Calculated properties

δ′-Ti2N in I41/amd, (001) surface, 11.0 Å film
functional: PET-MAD-S 1.6 (machine-learned potential)
surface energy: 2.1 J/m2

ordered In0.5Ga0.5P in P3m1, (11-20) slab, 4.0 Å film
functional: HSE06@PBE
calculated smallest direct gap: 2.642 eV
expt.: bulk In0.5Ga0.5P (alloy, F-43m): band gap 1.9 eV (298 K, direct, random alloy (disordered Ga/In))

Cu3S2Se2Ta in Cmm2
functional: HSEsol
remark: doubtful: it includes the strain energy of another functional's geometry
energy of mixing from Cu3TaSe4 and Cu3TaS4 in the P-43m structure: -3.115 meV/atom

AlCl3, Cd substituting for Al in a sheet, 1 in 8
functional: PBE
net spin moment of the cell: 1 μB
largest spin moment on one atom: 0.049 μB

ClGe2PZr2 in P4mm, substitutional arsenic impurity at the germanium site (AsGe), 1 in 8
functional: PBE
remark: doubtful
density of states within about 0.4 eV of the Fermi level: 0.270 states/eV per atom

CrGeTe3, two-dimensional (2D) nanosheet
functional: SCAN
largest spin moment on one atom: 3.085 μB

AsIn3PSb in Imm2
functional: PBE+D3(BJ)
remark: doubtful: it includes the strain energy of another functional's geometry
formation energy: -0.1 eV/atom

LaMg2Ni in Cmcm, (001) slab, 4.1 Å film
functional: LDA
work function: 3.4 eV

ZnO in F-43m, (110) surface, 9.7 Å film
functional: AM05
remark: doubtful: it includes the strain energy of another functional's geometry
surface energy: 0.9 J/m2

Al2PAs in P3m1, (11-20) surface, 7.9 Å film
functional: PBEsol
electron affinity: 3.9 eV

AsGa2N in Pmn2_1
functional: PBEsol
density of states within about 0.2 eV of the Fermi level: 0.049 states/eV per atom

HfGeO4 in I41/a, Al substituting for Ge, 1 in 4
functional: SevenNet-l3i5 (machine-learned potential)
substitution energy: -1.7 eV

diamond cubic Si in Fd-3m, Sb substituting for Si, 1 in 54
functional: r²SCAN
substitution energy: 1.1 eV

AlN3Sr3 in P6_3/m
functional: PBE
calculated band gap: 0.5 eV

indium metal (In) in Im-3m, zinc substitutional (ZnIn), 1 in 32
functional: BLYP
remark: doubtful: it includes the strain energy of another functional's geometry
substitution energy: 0.3 eV

MoSTe in P63mc
functional: PBE+D3(BJ)
lattice constant a: 3.317 Å
lattice constant c: 12.76 Å
density: 6.979 g/cm³
mean distance to the nearest neighbour: 2.515 Å
mean spacing of the layers: 6.382 Å

Co2LaO6Y in R32
functional: PBEsol
remark: doubtful: it includes the strain energy of another functional's geometry
energy of mixing from LaCoO3 and YCoO3 in the R-3c structure: 14.64 meV/atom

Sn2SSe3 in P21/m, sheet, 2 layers
functional: r²SCAN+D3(BJ)
mean distance to the nearest neighbour: 2.640 Å
height between the outermost atoms: 9.488 Å
mean spacing of the layers: 6.213 Å

S2Se4Sn3 in R3
functional: PBE
remark: doubtful: it includes the strain energy of another functional's geometry
formation energy: -0.3 eV/atom

2H-tungsten(IV) telluride, two-dimensional (2D) nanosheet, 4 layers
functional: rVV10
ionization potential: 4.8 eV

IrO4Ti in Cmmm, (100) slab, 12.8 Å film
functional: PBEsol
surface energy: 1.4 J/m2

tetragonal zinc(II) fluoride
functional: r²SCAN
lattice constant a: 4.707 Å
lattice constant c: 3.138 Å
density: 4.937 g/cm³
mean distance to the nearest neighbour: 2.018 Å
shortest distance between two atoms: 2.018 Å
expt.: a = 4.715, c = 3.131 Å, density 4.95 g/cm³ (rutile, 296 K, X-ray density)

C3TaZr2 in I4/mmm, (001) slab, 6.9 Å film
functional: PBE
work function: 3.4 eV

AlAs2Ga2Sb in Cm, (010) slab, 6.3 Å film
functional: PBE
mean distance to the nearest neighbour: 2.515 Å
distance between the film's outermost nuclei: 4.859 Å
shortest distance between two atoms: 2.454 Å

AlAs3Ga2MgMn6 in P-6m2
functional: LAK
remark: doubtful: it includes the strain energy of another functional's geometry
energy of mixing from MgMn6Ga3As3 and MgMn6Al3As3 in the P-6m2 structure: 3.833 meV/atom

WMoS3Se in P3m1, Ta substituting for W, 1 in 4
functional: rev-vdW-DF2
calculated widest gap near the Fermi level: 0.576 eV
calculated gap between filled and empty levels: 0.000 eV

GaMgO4Sc in R3m, (11-20) slab, 5.0 Å film
functional: PBEsol
calculated band gap: 3.0 eV

ordered Ba0.5Sr0.5Si2 in P2/m, substitutional arsenic impurity at the silicon site (AsSi) (site 1 of 2), 1 in 16
functional: MS2
density of states within about 0.4 eV of the Fermi level: 0.255 states/eV per atom

TiSnO4 in P21/c
functional: PBE
remark: doubtful: the cell and its end members may not have kept one structure
energy of mixing from SnO2 and TiO2 in the Pa-3 structure: 6.271 meV/atom

As2GaIn2Sb in P3m1, (11-20) slab, 6.6 Å film
functional: revPBE+D3(BJ)
ionization potential: 4.7 eV

Hf2Se6Zr in P-3m1, substitutional iodine impurity at the selenium site (ISe) (site 2 of 3), 1 in 24
functional: PBE
remark: doubtful: it includes the strain energy of another functional's geometry
substitution energy: 0.3 eV

CoPtSi2 in Pmc2_1
functional: MACE-MPA-0 (machine-learned potential)
formation energy: -0.6 eV/atom